DFT results

Q: What does TASK give for a-HfO2/a-InGaZn4O7 interface with a nearby oxygen vacancy (in the amorphous InGaZn4O7, 6.7 Å away from interface 1) (remark: one site in one model; a metastable level in HSE06; the glass itself may hold the carrier; the same calculation in HSE06 missed its lab check)?
A: The Fermi level above the amorphous InGaZn4O7 VBM at which charge states +1 and 0 have equal formation energy is 0.77 eV.

Task: estimate the TASK result for O-deficient site (V_O) with added N close to the a-Al2O3/a-InGaZn4O7 interface (in the amorphous Al2O3, 5.2 Å away from interface 1) (remark: one site in one model; the same calculation in HSE06 missed its lab check).
Answer: Fermi level above the amorphous InGaZn4O7 VBM at which charge states +1 and -1 have equal formation energy 1.07 eV